Computed values

crystal; symmetry; method; remark; energy of formation [eV per atom]
rhombohedral AgAsSr₂; R3̄m, No. 166; DFT-LDA; doubtful: it relaxed to a cell whose proportions differ from the given one's by over 8%; -0.68